{"formula": "clean C54 TiSi2(001) surface", "case": "Br atom (bonded to Ti of the surface; one of 2 alike) of reacted SiBr4 (split into Br2Si (on Si and Ti) and 2 × Br (on Ti)), adsorbed at a surface density of 0.64 × 10¹⁴ per cm²", "xc": "r2SCAN ΔSCF on r2SCAN+rVV10 geometries", "remark": "its lab check passed, but had no case like this; the thin slab distorts; the surface is metastable, as it has a lower form; other products may be lower", "BE(Br 3d5/2) relative to the Fermi edge with single-line experimental calibration [eV]": 68.33}
{"formula": "adsorbate-free Si(111) (2×2) surface with adatoms and rest atoms", "case": "Br atom (bonded to Si of the surface) of reacted HBr (split into Br (on Si) and H (on Si)), adsorbed at a surface density of 0.65 × 10¹⁴ per cm²", "xc": "r2SCAN ΔSCF on r2SCAN+rVV10 geometries", "remark": "its lab check passed, but had no case like this; the real surface's full reconstruction is left out; other products may be lower", "Br 3d5/2 BE (vs. E_vac of the adsorbate-free surface, one-point calibration to experiment) [eV]": 73.90}
{"formula": "TiO2(001) (anatase, hydroxylated, terminal OH at 4.7 nm⁻²)", "case": "Br atom (in Br2Ti; bonded to Ti; accepting an H bond from O; one of 2 alike) of the adsorbed product of the step O-H* + O-TiBr3* → (O)2TiBr2* + HBr (earlier: TiBr4 binds at O-H and loses Br as HBr), adsorbed at a surface density of 0.78 × 10¹⁴ per cm²", "xc": "HSE06 ΔSCF on r2SCAN+rVV10 geometries", "remark": "its lab check passed, but had no case like this; the real surface's full reconstruction is left out; the product may have lower forms", "Br 3d5/2 BE (vs. E_vac of the adsorbate-free surface, one-point calibration to experiment) [eV]": 74.76}